CCSD(T)//ωB97X-D3(BJ) predicts that the gas-phase dissociation AlMe2(dmae) → AlMe(dmae) + CH3 (dmae: 2-dimethylaminoethoxo) (remark: not checked against measurements) has a bond dissociation energy D_0 of 3.69 eV.
DD-PBE0 on HSE06 geometries predicts that Cr incorporated on the Al sublattice in α-Al2O3 (R-3c, No. 167) (charge +1, spin 1, about C1 symmetry, nucleus: Cr with 6 O at 1.84 to 1.96 Å, part of the defect and with the most spin) has a Voronoi spin population of the atom of 1.959 electrons.
DD-PBE0 on HSE06 geometries predicts that Y on Al's site next to Zn on Al's site in wurtzite AlN (P63mc) (charge 0, spin 1/2, about Cs symmetry, nucleus: N with 4 Al at 1.89 to 1.90 Å, 2.99 Å from the atom with the most spin, mean of 2 alike) has an isotropic ¹⁴N hfcc of 1.49 MHz, an axial part b of the ¹⁴N hyperfine interaction (A∥ = a_iso + 2b) of 1.23 MHz, a quadrupolar coupling constant CQ for nitrogen-14 of -0.15 MHz and a Voronoi spin population of the atom of 0.020 electrons.
ωB97X-D3(BJ) predicts that the reactant complex of the gas-phase silylation Ni(dmap)2 + SiH2Cl2 → Ni(SiHCl2)(dmap) + Hdmap (singlet; Hdmap: 1-dimethylamino-2-propanol, dmap: 1-dimethylamino-2-propoxide) (remark: spin-contaminated) has a separation of the hydrogen and oxygen atoms between which the reaction forms a bond of 2.29 angstrom and a H-O MBO (bond formed on reaction) of 0.00.